Relaxed structures from a DFT study of In on B's site at the B core of the 30° Shockley partial in BAs (F-43m)

They can include metastable forms and reference structures, such as a clean host or a free molecule. Learned potentials proposed many of the starting structures, and made any amorphous part.

The defect in the dipole's cell (As288B287In), relaxed in r2SCAN:
576
Lattice="18.0959 -16.6167 0.8433 17.1672 16.6167 -0.6945 0 0 13.5337" pbc="T T T"
As 10.537 7.95 -0.267
B 12.507 8.637 -0.169
B 24.266 8.634 -0.211
B 14.55 3.065 -0.057
As 14.484 5.117 -0.114
As 20.409 5.167 -0.094
B 16.419 5.796 -0.094
B 22.346 5.867 -0.138
As 16.129 7.824 -0.111
As 22.329 7.928 -0.147
In 18.41 8.622 -0.108
As 12.537 10.722 -0.148
As 18.426 11.038 -0.064
B 14.513 11.406 -0.085
B 20.423 11.463 -0.093
As 18.51 2.41 -0.02
B 20.449 3.1 -0.047
As 14.568 13.483 -0.018
As 20.44 13.511 -0.04
B 16.541 14.188 0.007
As 16.663 -0.355 0.088
B 12.79 0.316 0.078
B 18.593 0.338 0.067
B 22.657 -2.412 0.223
As 10.9 -0.397 0.153
B 10.937 -2.478 0.257
As 24.708 -5.854 0.379
B 9.052 -5.304 0.402
As 9.052 -3.285 0.398
As 26.687 -3.018 0.421
As 7.091 -5.939 0.499
B 26.679 -5.13 0.471
B 5.202 -2.435 0.609
As 5.237 -0.348 0.744
B 28.707 -2.373 0.773
B 3.346 0.362 0.828
As 34.771 -0.338 0.97
B 32.855 0.363 1.018
As 3.545 2.444 1.008
B 5.551 3.116 1.083
As 28.855 -0.294 1.155
As 5.591 5.193 1.157
B 29.116 3.186 1.296
As 29.142 5.235 1.323
B 7.576 5.856 1.32
B 25.259 5.91 1.444
B 9.554 8.661 1.392
As 9.642 2.362 1.5
As 27.183 2.521 1.487
As 11.55 5.164 1.498
As 23.33 5.187 1.542
As 25.252 7.958 1.453
As 21.441 2.408 1.647
B 11.6 3.084 1.565
B 23.364 3.121 1.583
As 17.465 5.168 1.615
B 19.449 5.787 1.649
B 13.512 5.857 1.562
As 13.45 7.945 1.574
B 15.392 8.625 1.62
B 21.417 8.613 1.604
As 15.483 10.712 1.607
As 21.343 10.687 1.582
B 21.536 0.34 1.727
As 15.57 2.402 1.662
B 17.517 3.098 1.66
B 17.433 11.478 1.669
As 17.478 13.528 1.722
B 19.459 14.181 1.684
B 17.749 -13.466 1.845
As 8.094 -0.564 1.751
As 13.746 -0.366 1.804
As 19.602 -0.353 1.761
As 25.4 -0.297 1.752
B 9.903 0.31 1.81
B 15.677 0.335 1.772
As 15.791 -14.164 1.855
As 17.797 -11.396 1.907
B 19.759 -10.708 1.924
As 19.777 -8.634 1.949
B 15.867 -7.942 1.946
As 15.852 -5.876 1.934
B 17.797 -5.184 1.922
As 17.753 -3.115 1.873
B 13.839 -2.435 1.887
B 19.697 -2.423 1.87
As 19.557 7.811 1.856
B 13.916 -10.694 1.958
As 13.923 -8.633 1.977
B 21.741 -7.949 1.992
As 21.736 -5.871 1.974
B 11.948 -5.211 1.991
B 23.699 -5.175 2.035
As 11.914 -3.145 1.951
As 23.668 -3.096 1.964
B 25.62 -2.36 2.021
As 25.686 -8.661 2.14
B 10.032 -7.981 2.078
As 10.019 -5.932 2.086
B 8.073 -2.57 2.083
As 27.672 -5.854 2.208
B 6.121 -5.253 2.217
B 27.169 0.568 2.173
As 6.133 -3.196 2.253
B 29.658 -5.191 2.377
B 6.351 0.326 2.415
As 29.704 -3.11 2.45
B 31.707 -2.434 2.527
As 2.385 -0.345 2.506
B 0.464 0.362 2.554
As 31.905 -0.348 2.696
B 30.028 0.352 2.775
As 6.554 2.391 2.77
As 30.082 2.455 2.928
B 28.173 5.922 3.036
B 8.573 3.029 3.095
B 26.211 3.284 3.139
As 8.571 5.138 3.059
As 26.214 5.288 3.133
As 10.523 7.951 3.129
B 10.543 5.851 3.154
B 12.481 8.637 3.238
B 24.311 8.626 3.191
As 12.531 10.725 3.243
As 12.616 2.399 3.306
As 24.331 2.452 3.279
B 14.57 3.098 3.329
As 20.428 5.114 3.321
As 14.518 5.171 3.272
B 16.477 5.859 3.295
B 22.358 5.863 3.251
As 16.459 7.931 3.279
As 22.386 7.934 3.264
As 18.432 10.704 3.308
B 14.513 11.404 3.305
B 20.386 11.392 3.291
As 20.418 13.466 3.342
B 18.614 0.335 3.447
B 24.364 0.363 3.391
As 18.518 2.403 3.365
B 20.468 3.065 3.356
B 18.428 8.619 3.356
As 14.559 13.485 3.377
B 16.526 14.209 3.418
As 18.701 -14.166 3.526
As 16.681 -0.357 3.468
As 22.48 -0.345 3.459
B 12.74 0.331 3.482
B 14.848 -13.457 3.574
B 20.677 -13.471 3.551
As 14.881 -11.391 3.628
As 20.731 -11.399 3.617
B 16.83 -10.702 3.609
As 16.843 -8.633 3.632
B 18.796 -7.944 3.636
As 18.784 -5.874 3.624
B 14.871 -5.189 3.626
B 20.738 -5.186 3.645
As 14.828 -3.123 3.58
As 20.695 -3.115 3.588
B 10.929 -2.459 3.645
B 16.763 -2.426 3.553
B 22.643 -2.413 3.61
As 10.809 -0.394 3.558
B 22.706 -10.721 3.679
As 11.013 -8.651 3.746
As 22.728 -8.638 3.701
B 12.95 -7.949 3.681
As 12.934 -5.889 3.671
B 24.7 -7.952 3.797
As 24.71 -5.857 3.761
B 9.034 -5.237 3.793
As 9.019 -3.171 3.792
As 26.701 -3.033 3.798
As 7.098 -5.933 3.886
B 26.685 -5.138 3.852
B 5.208 -2.473 3.99
B 27.231 0.563 3.997
B 28.734 -2.39 4.136
As 5.341 -0.386 4.101
B 3.414 0.351 4.185
As 28.988 -0.318 4.415
As 34.743 -0.329 4.392
B 32.822 0.366 4.434
As 3.558 2.435 4.383
B 5.556 3.109 4.456
As 5.594 5.19 4.536
B 29.136 3.194 4.646
As 27.218 2.511 4.717
As 29.15 5.238 4.696
B 7.576 5.854 4.702
B 9.545 8.662 4.782
As 9.619 2.355 4.889
B 11.592 3.081 4.95
As 11.553 5.164 4.88
As 23.332 5.186 4.937
B 13.521 5.861 4.942
B 25.262 5.912 4.859
As 13.504 7.941 4.924
As 25.27 7.96 4.864
B 21.353 8.618 4.945
As 25.528 -0.284 5.011
As 15.578 2.409 5.042
As 21.443 2.393 5.048
B 17.523 3.099 5.042
B 23.362 3.119 4.977
As 17.472 5.169 4.994
B 19.422 5.852 4.986
As 19.397 7.93 5.011
B 15.476 8.626 4.964
As 15.494 10.704 4.989
As 21.343 10.681 4.964
B 17.459 11.398 5.008
B 15.689 0.339 5.14
B 21.521 0.329 5.143
As 17.501 13.476 5.068
B 19.463 14.168 5.058
As 15.782 -14.163 5.247
B 17.744 -13.466 5.236
As 13.766 -0.361 5.168
As 19.592 -0.356 5.165
B 9.796 0.301 5.248
As 17.794 -11.396 5.292
B 13.921 -10.692 5.338
B 19.757 -10.706 5.309
As 19.776 -8.633 5.333
B 15.87 -7.941 5.329
As 15.852 -5.875 5.319
B 17.796 -5.185 5.307
As 11.921 -3.144 5.327
As 17.751 -3.116 5.259
As 23.681 -3.087 5.341
B 13.844 -2.432 5.264
B 19.694 -2.426 5.257
As 13.927 -8.632 5.359
B 21.74 -7.946 5.376
As 21.739 -5.867 5.356
B 11.953 -5.21 5.369
B 23.705 -5.169 5.415
B 25.645 -2.348 5.384
As 25.681 -8.662 5.526
B 10.045 -7.981 5.458
As 10.025 -5.933 5.451
B 8.045 -2.562 5.548
As 27.667 -5.852 5.596
B 6.118 -5.259 5.603
As 6.118 -3.209 5.651
B 29.651 -5.184 5.768
As 29.689 -3.099 5.847
B 31.685 -2.428 5.92
As 8.034 -0.558 5.912
As 2.413 -0.354 5.864
B 6.233 0.337 5.852
B 0.497 0.365 5.919
As 31.804 -0.336 6.111
B 29.855 0.386 6.199
As 6.527 2.399 6.162
As 30.033 2.468 6.318
As 8.568 5.14 6.443
B 28.183 5.909 6.418
B 8.564 3.034 6.481
B 26.277 3.111 6.511
As 26.254 5.194 6.508
B 10.546 5.852 6.535
As 10.543 7.95 6.5
B 22.344 5.869 6.629
As 22.333 7.934 6.619
B 12.521 8.636 6.598
B 24.274 8.636 6.555
As 12.542 10.721 6.619
B 24.517 0.372 6.739
As 12.628 2.402 6.684
As 18.512 2.406 6.747
As 24.358 2.431 6.653
B 14.578 3.104 6.71
B 20.451 3.094 6.72
As 14.524 5.176 6.653
As 20.406 5.164 6.673
B 16.482 5.863 6.675
As 16.461 7.936 6.661
B 18.42 8.625 6.666
As 18.425 10.699 6.691
B 14.521 11.401 6.682
B 20.379 11.385 6.672
As 14.57 13.478 6.749
As 20.402 13.457 6.727
As 22.567 -0.356 6.819
B 12.8 0.332 6.844
B 18.595 0.336 6.834
B 16.546 14.175 6.774
As 18.712 -14.166 6.906
B 20.685 -13.472 6.929
B 16.759 -2.425 6.937
As 10.906 -0.386 6.919
As 16.664 -0.355 6.855
B 14.825 -13.464 6.963
As 14.873 -11.394 7.014
As 20.734 -11.401 6.998
B 16.826 -10.704 6.994
As 16.842 -8.633 7.017
B 18.796 -7.944 7.021
As 18.785 -5.873 7.007
B 14.868 -5.189 7.01
B 20.741 -5.184 7.028
As 14.824 -3.121 6.964
As 20.702 -3.112 6.969
B 10.942 -2.47 7.023
B 22.659 -2.419 6.99
B 22.708 -10.724 7.061
As 11.019 -8.651 7.129
As 22.725 -8.639 7.083
B 12.955 -7.951 7.064
As 12.931 -5.889 7.056
As 24.705 -5.855 7.146
B 24.693 -7.952 7.18
B 9.057 -5.301 7.169
B 26.677 -5.13 7.238
As 9.056 -3.281 7.165
As 26.685 -3.018 7.188
As 7.097 -5.937 7.265
B 5.177 -2.472 7.376
B 28.703 -2.371 7.54
As 5.226 -0.37 7.509
B 3.343 0.357 7.595
As 34.773 -0.346 7.738
B 32.856 0.36 7.785
As 3.545 2.44 7.774
B 5.549 3.114 7.849
As 28.853 -0.293 7.921
As 5.59 5.192 7.923
B 29.117 3.186 8.063
As 29.144 5.234 8.091
B 7.574 5.856 8.085
B 25.264 5.908 8.207
As 25.269 7.957 8.207
B 9.548 8.662 8.15
As 9.646 2.365 8.265
As 27.185 2.52 8.255
B 11.605 3.09 8.33
B 23.368 3.116 8.346
As 11.559 5.17 8.261
As 23.335 5.183 8.302
B 13.524 5.865 8.323
As 13.505 7.945 8.305
As 19.398 7.93 8.311
B 15.477 8.629 8.35
B 21.355 8.62 8.317
As 21.347 10.684 8.341
As 15.575 2.409 8.428
As 21.448 2.391 8.401
B 17.521 3.098 8.425
As 17.471 5.169 8.374
B 19.422 5.852 8.359
As 15.492 10.707 8.376
B 17.457 11.399 8.395
B 19.456 14.169 8.444
As 8.094 -0.563 8.515
As 19.603 -0.356 8.527
As 25.4 -0.298 8.52
B 15.678 0.339 8.537
B 21.54 0.329 8.488
As 17.495 13.478 8.453
As 15.792 -14.166 8.622
B 17.749 -13.464 8.612
As 17.753 -3.116 8.64
B 19.697 -2.425 8.636
As 13.748 -0.362 8.57
B 9.904 0.313 8.576
As 17.796 -11.395 8.674
B 13.917 -10.694 8.726
B 19.758 -10.708 8.691
As 13.926 -8.633 8.745
As 19.776 -8.634 8.717
B 15.869 -7.942 8.714
As 15.852 -5.876 8.701
As 21.735 -5.871 8.741
B 17.797 -5.185 8.689
As 11.917 -3.143 8.717
As 23.668 -3.098 8.733
B 13.841 -2.433 8.653
B 10.044 -7.981 8.839
B 21.739 -7.948 8.759
B 11.95 -5.209 8.757
B 23.698 -5.175 8.803
B 8.071 -2.569 8.846
B 25.62 -2.36 8.789
As 25.682 -8.661 8.902
As 10.023 -5.931 8.851
B 27.168 0.569 8.941
As 27.671 -5.854 8.972
B 6.123 -5.253 8.98
As 6.132 -3.2 9.018
B 29.658 -5.189 9.14
As 29.701 -3.109 9.214
B 6.346 0.319 9.177
B 31.704 -2.434 9.29
As 2.382 -0.353 9.269
B 0.466 0.367 9.312
As 31.902 -0.348 9.46
B 30.026 0.352 9.541
As 6.552 2.388 9.533
As 30.082 2.456 9.695
As 8.57 5.137 9.822
B 28.173 5.923 9.803
B 8.572 3.028 9.859
B 26.211 3.284 9.906
As 26.214 5.288 9.899
B 10.543 5.852 9.913
As 10.525 7.952 9.872
B 24.311 8.625 9.917
As 24.331 2.452 10.045
As 20.427 5.113 10.025
As 14.518 5.172 10.035
B 22.358 5.861 10.004
As 16.46 7.931 10.043
As 22.387 7.932 9.97
B 12.483 8.638 9.962
B 18.43 8.618 9.974
As 12.533 10.726 10.002
B 20.387 11.391 10.05
As 12.617 2.399 10.071
As 18.518 2.403 10.126
B 14.571 3.098 10.094
B 20.468 3.063 10.082
B 16.477 5.859 10.054
As 18.433 10.703 10.073
B 14.514 11.406 10.068
As 14.559 13.487 10.136
As 20.418 13.466 10.105
B 16.524 14.213 10.141
As 16.681 -0.357 10.233
As 22.48 -0.345 10.225
B 12.741 0.33 10.248
B 18.614 0.335 10.212
B 24.364 0.363 10.158
As 18.703 -14.164 10.29
B 14.848 -13.457 10.341
B 20.678 -13.469 10.316
As 14.828 -3.123 10.346
B 16.763 -2.426 10.319
As 10.809 -0.394 10.323
As 14.881 -11.391 10.396
As 20.731 -11.398 10.383
B 16.83 -10.701 10.377
B 22.706 -10.72 10.445
As 16.843 -8.632 10.401
B 12.95 -7.949 10.448
B 18.796 -7.944 10.405
As 12.934 -5.889 10.438
As 18.784 -5.874 10.391
B 14.871 -5.19 10.393
B 20.737 -5.185 10.413
As 20.695 -3.115 10.355
B 10.929 -2.459 10.41
B 22.643 -2.412 10.377
As 11.013 -8.65 10.512
As 22.728 -8.637 10.467
As 24.71 -5.856 10.528
B 24.701 -7.952 10.563
As 7.099 -5.933 10.646
B 9.034 -5.237 10.557
B 26.685 -5.137 10.618
As 9.019 -3.171 10.556
As 26.701 -3.032 10.565
B 5.208 -2.473 10.755
B 27.23 0.564 10.765
B 28.734 -2.39 10.902
As 5.342 -0.386 10.867
B 3.415 0.352 10.947
As 34.742 -0.326 11.136
As 3.559 2.436 11.148
As 28.988 -0.317 11.182
B 32.821 0.367 11.196
B 5.556 3.111 11.22
As 5.595 5.191 11.301
B 29.135 3.195 11.413
As 27.216 2.513 11.484
As 29.148 5.239 11.464
B 7.578 5.855 11.467
As 19.564 7.813 11.464
B 9.553 8.663 11.539
As 11.544 5.158 11.643
B 25.257 5.913 11.622
As 25.251 7.96 11.619
As 9.616 2.352 11.654
B 11.586 3.075 11.714
B 23.359 3.123 11.74
As 23.327 5.189 11.698
B 19.451 5.789 11.696
B 13.508 5.853 11.702
As 13.449 7.941 11.654
B 15.391 8.623 11.69
B 21.425 8.612 11.655
As 21.342 10.684 11.723
B 17.438 11.474 11.741
As 25.527 -0.283 11.779
As 15.574 2.403 11.808
As 21.436 2.408 11.802
B 17.521 3.099 11.806
As 17.467 5.17 11.753
As 15.487 10.71 11.758
As 17.482 13.526 11.799
B 19.465 14.18 11.819
As 13.764 -0.365 11.934
As 19.59 -0.353 11.931
B 15.688 0.335 11.905
B 21.517 0.339 11.904
As 15.782 -14.162 12.013
B 17.745 -13.465 12
As 17.751 -3.115 12.026
B 13.842 -2.435 12.03
B 19.694 -2.423 12.024
B 9.795 0.298 12.014
As 17.795 -11.395 12.059
B 13.919 -10.691 12.105
B 19.757 -10.706 12.076
As 13.925 -8.632 12.127
As 19.778 -8.632 12.101
B 15.868 -7.941 12.097
B 21.742 -7.945 12.143
As 15.851 -5.875 12.086
As 21.74 -5.866 12.124
B 11.95 -5.212 12.136
B 17.796 -5.184 12.074
As 11.918 -3.146 12.093
As 23.681 -3.084 12.11
B 10.032 -7.982 12.219
As 10.021 -5.934 12.217
B 23.706 -5.168 12.183
B 25.645 -2.347 12.152
As 25.686 -8.661 12.289
B 8.047 -2.562 12.312
As 27.669 -5.852 12.36
B 6.117 -5.258 12.367
As 6.121 -3.204 12.417
B 29.652 -5.185 12.531
As 29.691 -3.099 12.611
As 2.415 -0.345 12.627
B 6.237 0.346 12.616
B 31.688 -2.426 12.683
As 8.034 -0.558 12.679
B 0.495 0.363 12.678
As 31.806 -0.334 12.876
As 6.529 2.405 12.927
B 29.856 0.387 12.965
As 30.032 2.468 13.085
B 8.564 3.035 13.247
As 8.568 5.14 13.21
B 28.178 5.91 13.185
B 26.272 3.115 13.278
As 26.247 5.198 13.275
B 10.544 5.851 13.301
As 24.352 2.436 13.42
B 24.514 0.376 13.506
As 12.609 2.378 13.451
As 22.562 -0.345 13.586
As 18.712 -14.166 13.67
B 14.824 -13.463 13.729
B 20.686 -13.472 13.694
As 14.823 -3.121 13.731
As 20.702 -3.11 13.736
B 16.758 -2.425 13.704
As 14.872 -11.394 13.781
As 20.735 -11.4 13.764
B 16.826 -10.704 13.761
B 22.71 -10.723 13.827
As 16.842 -8.633 13.784
As 22.729 -8.639 13.849
B 12.946 -7.952 13.831
B 18.796 -7.944 13.788
As 12.928 -5.889 13.822
As 18.786 -5.872 13.774
B 14.866 -5.189 13.777
B 20.741 -5.183 13.795
As 11.006 -8.651 13.896
B 24.701 -7.952 13.946
